bare Ag(100) following chlorine adsorption, 6.0 × 10¹⁴ cm⁻² Cl added, removal of one surface atom as AgCl(g), 1.33 nm² cell by rev-vdW-DF2//r²SCAN+rVV10 (remark: not checked against measurements; an upper bound) -> removal energy (at the easiest site found, with any ligands taken from the surface) 3.03 eV
InP(110) + 12.2 H/nm² (adsorbed on the bare surface), removal of one surface atom as InH2(g), 1.47 nm² cell by r²SCAN+rVV10 (remark: not checked against measurements; a rebuilt layer, which a real surface needn't reach; an upper bound) -> removal energy (at the easiest site found, with any ligands taken from the surface) 3.85 eV
RuAl(110) + 16.0 F/nm² (adsorbed on the bare surface), removal of one surface atom as Ru(g), 1.00 nm² cell by RPBE//r²SCAN+rVV10 (remark: not checked against measurements; a rebuilt layer, which a real surface needn't reach; an upper bound; r2SCAN+rVV10's magnetism here may be an artefact) -> removal energy (at the easiest site found, with any ligands taken from the surface) 5.87 eV
initially clean α-MoO3(010) surface after adsorption of 1.5 HF molecules per nm², removal of one surface atom as H2O(g), 1.29 nm² cell by HSE06//r²SCAN+rVV10 (remark: not checked against measurements; an upper bound; the slab may be too thin) -> removal energy (at the easiest site found, with any ligands taken from the surface) 1.54 eV
Si(111) with one H on every top Si atom after H→Br exchange of 5.2 per nm², removal of one surface atom as SiBr2(g), 1.15 nm² cell by r²SCAN+rVV10 (remark: not checked against measurements; an upper bound) -> removal energy (at the easiest site found, with any ligands taken from the surface) 6.11 eV
HF-modified hydroxylated α-cristobalite SiO2(101), starting from 4.9 single silanols per nm² and adsorbing 4.9 HF per nm², removal of one surface atom as H2O(g), 1.63 nm² cell by RPBE//r²SCAN+rVV10 (remark: not checked against measurements; an upper bound) -> removal energy (at the easiest site found, with any ligands taken from the surface) 0.43 eV
hydroxylated (0001) surface of wurtzite ZnO, bearing 5.6 bridging OH per nm², after uptake of 7.4 HCl per nm², removal of one surface atom as ZnCl2(g), 1.08 nm² cell by r²SCAN+rVV10 (remark: not checked against measurements; a rebuilt layer, which a real surface needn't reach; an upper bound; the polar slab has an unscreened field) -> removal energy (at the easiest site found, with any ligands taken from the surface) 2.61 eV
F-substituted monolayer MoS2 with 8.6 S atoms per nm² replaced, removal of one surface atom as SF4(g), 1.40 nm² cell by HSE06//r²SCAN+rVV10 (remark: not checked against measurements; a rebuilt layer, which a real surface needn't reach; an upper bound) -> removal energy (at the easiest site found, with any ligands taken from the surface) 14.26 eV
bare Al(111) following hydrogen adsorption, 4.8 × 10¹⁴ cm⁻² H added, removal of one surface atom as AlH3(g), 0.83 nm² cell by r²SCAN+rVV10 (remark: not checked against measurements; a rebuilt layer, which a real surface needn't reach; an upper bound) -> removal energy (at the easiest site found, with any ligands taken from the surface) 1.48 eV
hydroxylated rutile SnO2(110), with 4.7 terminal OH and 4.7 bridging OH per nm², after replacing 9.3 OH per nm² by Cl, removal of one surface atom as SnCl4(g), 1.29 nm² cell by RPBE//r²SCAN+rVV10 (remark: not checked against measurements; an upper bound; sensitive to the slab's thickness) -> removal energy (at the easiest site found, with any ligands taken from the surface) 0.57 eV
initially bare MgO(100) after substitution of 0.7 O per nm², each by 2 Br, removal of one surface atom as MgBr2(g), 1.41 nm² cell by RPBE//r²SCAN+rVV10 (remark: not checked against measurements; an upper bound) -> removal energy (at the easiest site found, with any ligands taken from the surface) 4.04 eV
AlN(10-10), with one OH on each top Al and one H on each top N, after adsorbing 6.5 HCl per nm², removal of one surface atom as NH3(g), 0.93 nm² cell by r²SCAN+rVV10 (remark: not checked against measurements; a rebuilt layer, which a real surface needn't reach; an upper bound; the starting surface has a lower form) -> removal energy (at the easiest site found, with any ligands taken from the surface) 1.70 eV